{"formula": "Y2ZnAl", "sg": "P4/mmm", "xc": "PBEsol", "bulk modulus [GPa]": 68}
{"formula": "InNi4", "sg": "Immm", "case": "in the unit cell of PtNi4", "xc": "r2SCAN", "average DOS within approximately ±0.2 eV of the Fermi level [states/eV per atom]": 1.044, "electron spin polarization in an energy window around EF [%]": -60.42, "highest spin moment of any atom [μ_B]": 0.631}
{"formula": "Ni2SnSb", "sg": "P-6m2", "case": "+2.25% biaxial strain in the (11-20) plane, other dimensions held", "xc": "MS1", "average DOS within approximately ±0.2 eV of the Fermi level [states/eV per atom]": 0.501, "Fermi velocity averaged over the Fermi surface [10⁵ m/s]": 6.512, "strain energy per atom [meV per atom]": 14.04, "⟨σ∥⟩ (tension positive) [GPa]": 5.893}
{"formula": "Bi5SiS5", "sg": "C2/m", "xc": "r²SCAN+SOC", "average DOS within approximately ±0.4 eV of the Fermi level [states/eV per atom]": 0.280}
{"formula": "MgCo2", "sg": "Fd-3m", "case": "spins parallel", "xc": "PBEsol", "remark": "doubtful", "average DOS within approximately ±0.2 eV of the Fermi level [states/eV per atom]": 1.248}
{"formula": "LiCd2GaS4", "sg": "I-4", "case": "(001)-plane biaxial strain: +4.5%, cell clamped out of plane", "xc": "PBEsol", "average electron effective mass [mₑ]": 0.19}
{"formula": "In8AsPS4", "sg": "Amm2", "xc": "PBEsol", "ΔHf [eV atom⁻¹]": -0.22}
{"formula": "Pt2ZnPb2", "sg": "P-3m1", "xc": "PET-OMat-S (machine-learned potential)", "bulk modulus [GPa]": 51}
{"formula": "MgZrSe2", "sg": "P63/mmc", "xc": "r2SCAN", "cell volume per atom [Å³/atom]": 20.2}
{"formula": "Fe6PtPdMn2", "sg": "P4mm", "xc": "MACE-MPA-0 (machine-learned potential)", "remark": "without LO-TO splitting", "highest optical phonon frequency at Γ [cm-1]": 216}
{"formula": "MgZn3SeTe3", "sg": "R3m", "xc": "SG4", "cell volume per atom [Å³/atom]": 27.5}
{"formula": "Sn3Zn2Te5", "sg": "R-3m", "case": "in the unit cell of Pb3Zn2Te5", "xc": "r2SCAN", "average nearest-neighbor distance [angstrom]": 3.089, "Sn-site bond length averaged over the 6 nearest neighbours [angstrom]": 3.192}